Computed values

When TaZr2 [I4/mmm] is calculated with vdW-DF2, the mean density of states in a window of roughly ±0.2 eV centred on EF is 1.714 states/eV per atom. When hexagonal CsCdSb [P6₃/mmc] is calculated with PET-OMAD-S+D3(BJ) (machine-learned potential), the lowest optical-branch frequency at the BZ center (negative for an imaginary mode) is 36.58 cm-1. When orthorhombic Y₂Cu₂Sn [Cmmm] is calculated with r2SCAN, the mean density of states in a window of roughly ±0.2 eV centred on EF is 0.658 states/eV per atom, the G_VRH is 33.08 GPa, the E_Hill is 87.02 GPa, the isotropic Poisson ratio (VRH) is 0.315, the polycrystalline longitudinal sound velocity is 4.303 km s⁻¹ and the vt (polycrystal) is 2.235 km s⁻¹. When orthorhombic BaCaMg [Imma] is calculated with r2SCAN, the calculated electronic band gap is 0.00 eV. We ran PBEsol on tetragonal K₂SeI₄ [I4/mmm] (+1.12% shear strain between [001] and [110]) and found that its lowest optical-branch frequency at the BZ center (negative for an imaginary mode) is 28.90 cm-1, its average electronic part of the relative permittivity is 4.591 and its direction-averaged n(0) is 2.143. We ran PBEsol on Pb5STe4 [R-3m] and found that its hole conductivity effective mass (directional harmonic mean) is 0.109 m0, its G_VRH is 27.60 GPa, its E_Hill is 69.32 GPa, its C11 is 82.75 GPa and its C12 is 23.24 GPa. We ran r2SCAN on trigonal CsLaHgBr₆ [P312] (at 1 GPa) and found that its calculated minimum direct band gap is 2.508 eV. We ran rSCAN on rhombohedral Mg₂Sc₂Cu₃ [R3̄m] (remark: doubtful: it includes the strain energy of another functional's geometry) and found that its ΔHf is -0.14 eV/atom. When monoclinic Sr₂CaFe₃Si₆ [C2/m] is calculated with PBEsol, the cell volume per atom is 17.8 Å³ per atom. When rhombohedral Hf₂B [R3m] is calculated with PBEsol (remark: without LO-TO splitting), the highest-frequency Γ mode without LO–TO splitting is 802 cm-1. We ran SOGGA on orthorhombic AgAlSeTe [I2₁2₁2₁] (remark: doubtful) and found that its average electronic part of the relative permittivity is 8.214 and its direction-averaged n(0) is 2.866. When tetragonal ZrTi₂CuIn₂ [I4/mmm] is calculated with PBEsol, the mean density of states in a window of roughly ±0.4 eV centred on EF is 0.944 states/eV per atom. We ran PBEsol+D3 on rhombohedral CdPbF₆ [R3̄] (on the lattice of MgPbF6) and found that its calculated minimum direct band gap is 2.055 eV. When orthorhombic Al₂PAsO₈ [Cmmm] is calculated with DD-r2SCANH, the calculated minimum direct band gap is 5.737 eV. We ran PBEsol on trigonal Mg₂SnS₃ [P3̄m1] and found that its cell volume per atom is 19.6 Å³ per atom. We ran PBEsol on triclinic Cu₂CdGeSeS₃ [P1] and found that its compression modulus is 75 GPa.